Task: estimate the DFT (r2SCAN) result for Cl migration by the interstitial mechanism in NbB2 (P6/mmm) (at the highest saddle for diffusion in three dimensions, Cl next to 2 B and 2 Nb) (remark: the real crystal is probably full of vacancies, unlike this ideal one).
Answer: Cl Bader charge -1.10 e and QTAIM atomic basin volume of Cl 12.4 Å3